{"compound": "MgNi₃ (0001) surface", "space_group": "P6₃/mmc, no. 194", "system": "4.1 Å thin film", "method": "r2SCAN", "density of electronic states g(E) within roughly 0.2 eV on either side of the Fermi level [states/eV per atom]": 1.066, "degree of spin polarisation around E_F [%]": -61.76, "maximum local spin moment [μB]": 0.644, "orbital moment of the most magnetic element [μB]": 0.049}
{"compound": "YNiAl₂ (1 0 0) surface", "space_group": "Cmmm, no. 65", "system": "10.4 Å thin film", "method": "TASK", "computed bandgap energy [eV]": 0.00}
{"compound": "Sr₄Ca₃", "space_group": "I4/mmm, no. 139", "method": "PBEsol", "remark": "without LO-TO splitting", "highest Γ-point phonon frequency [cm⁻¹]": 154}
{"compound": "MgY₂Sc", "space_group": "P4mm, no. 99", "system": "neutral Va_Y (next to 4 Sc and 8 Y), simulation box of 32 atoms", "method": "HSE06", "density of electronic states g(E) within roughly 0.4 eV on either side of the Fermi level [states/eV per atom]": 1.079}
{"compound": "RhGaSe₃", "space_group": "P2₁/m, no. 11", "system": "atomically thin sheet, 1 monolayer", "method": "TASK", "conduction band minimum below the vacuum level [eV]": 4.47}
{"compound": "Al5PSb4", "space_group": "I-4", "system": "(100) surface, 14.2 Å film", "method": "PBEsol", "ionization potential (IP) [eV]": 4.72}
{"compound": "Zr₃Mn₈Ga", "space_group": "P3m1, no. 156", "method": "HSE06", "density of electronic states g(E) within roughly 0.4 eV on either side of the Fermi level [states/eV per atom]": 0.557, "degree of spin polarisation around E_F [%]": -43.94}
{"compound": "V₂MoGe₆ (0 0 1) surface", "space_group": "C222, no. 21", "system": "19.7 Å thin film", "method": "MACE-MPA-0 (machine-learned potential)", "specific surface energy [J/m²]": 1.02}
{"compound": "Ba₂LaFeO₆", "space_group": "Fm3̄m, no. 225", "method": "B1WC", "remark": "not the ground state", "net spin moment [μB/atom]": 0.30}
{"compound": "BiInTeS₂", "space_group": "Pm, no. 6", "method": "rVV10", "E_form [eV/atom]": -0.41}
{"compound": "Nb₂Mo₂O₉N", "space_group": "P1, no. 1", "system": "intermediate pair", "method": "PET-OMAD-S (machine-learned potential)", "pair interaction energy (negative = attractive) [eV]": -0.828}
{"compound": "BaIr₂In₅ (1 0 0) surface", "space_group": "Immm, no. 71", "system": "6.5 Å thin film", "method": "PBEsol", "vacuum work function [eV]": 3.83}
{"compound": "Cs2K2CdP2", "space_group": "R-3m", "method": "HSE06", "E_form [eV/atom]": -0.37}
{"compound": "Pt₅Ag₆", "space_group": "Cm, no. 8", "system": "neutral Va_Pt (next to 7 Ag and 5 Pt), Ag-rich environment, 33 atoms per supercell", "method": "WC", "remark": "doubtful: it includes the strain energy of another functional's geometry", "E_form [eV]": 1.75}
{"compound": "IrGa₄Al", "space_group": "I4/mcm, no. 140", "system": "Si_Ga, 1 out of 16", "method": "PBEsol", "remark": "doubtful", "density of electronic states g(E) within roughly 0.4 eV on either side of the Fermi level [states/eV per atom]": 0.359}
{"compound": "CaHSBr (112̄0) surface", "space_group": "P6₃mc, no. 186", "system": "10.8 Å thin film", "method": "r²SCAN+SOC", "conduction band minimum below the vacuum level [eV]": 1.79}
{"compound": "Y₂MnGa₃", "space_group": "P6₃/mmc, no. 194", "method": "PBEsol", "density of electronic states g(E) within roughly 0.4 eV on either side of the Fermi level [states/eV per atom]": 0.745, "degree of spin polarisation around E_F [%]": -22.18, "Hill shear modulus [GPa]": 55.90, "polycrystalline Young's modulus (Hill) [GPa]": 136.3, "elastic modulus C11 [GPa]": 146.9, "elastic modulus C12 [GPa]": 37.61}
{"compound": "Rb2AcYSe4", "space_group": "P2/m", "system": "As substituting for Se (next to 2 Ac, 3 Rb and 1 Y), 1 in 16", "method": "r2SCAN", "computed largest eigenvalue gap in the neighborhood of the Fermi level [eV]": 1.517, "computed energy gap between occupied and unoccupied states [eV]": 0.526}
{"compound": "LuTlPo₂ (112̄0) surface", "space_group": "R3̄m, no. 166", "system": "8.8 Å thin film", "method": "HSE12s", "computed bandgap energy [eV]": 1.50}
{"compound": "Pb₃S₂Se", "space_group": "P4/mmm, no. 123", "system": "Sb_Pb (next to 5 S and 1 Se), 1 out of 12", "method": "GAM", "computed largest eigenvalue gap in the neighborhood of the Fermi level [eV]": 0.385, "computed energy gap between occupied and unoccupied states [eV]": 0.000}
{"compound": "BaLaFeO₄ (1 0 0) surface", "space_group": "I4mm, no. 107", "system": "9.4 Å thin film", "method": "r2SCAN", "specific surface energy [J/m²]": 0.97}
{"compound": "Ti₂CoZn (1 1 0) surface", "space_group": "P4/mmm, no. 123", "system": "4.2 Å thin film", "method": "HISS", "density of electronic states g(E) within roughly 0.2 eV on either side of the Fermi level [states/eV per atom]": 0.653}
{"compound": "Sr₅Pt₂Sn", "space_group": "I4/mcm, no. 140", "method": "SOGGA11", "density of electronic states g(E) within roughly 0.4 eV on either side of the Fermi level [states/eV per atom]": 0.570}
{"compound": "ThPbI₆", "space_group": "P3̄1c, no. 163", "system": "Se_I, 1 out of 24", "method": "r²SCAN+rVV10", "total spin magnetic moment of the cell [μB]": 1, "maximum local spin moment [μB]": 0.503}